Simulation summary

Mn₂HTe (P2₁, no. 4) / r2SCAN meta-GGA / shear modulus μ: 14 GPa / E: 34 GPa
NdGd₃Ge₄O₁₄ (R3̄m, no. 166) / r2SCAN meta-GGA / shear modulus μ: 114 GPa / E: 289 GPa